Calculated properties

tetragonal Ca3MnReSe7 (I4mm)
functional: revPBE
remark: doubtful: it includes the strain energy of another functional's geometry
formation energy per atom: -0.79 eV/atom

AgNbO2S (Ima2)
functional: SevenNet-l3i5 (machine-learned potential)
formation energy per atom: -1.37 eV/atom

WC-type NbN (P-6m2)
functional: GGA-PBE
formation energy per atom: -1.17 eV/atom
experiment: NbN (phase not stated): formation enthalpy -246.7 kJ/mol, or -1.278 eV/atom (298 K)

Mg3ZnS2Se2 (I4/mmm)
functional: GGA-PBE
formation energy per atom: -1.09 eV/atom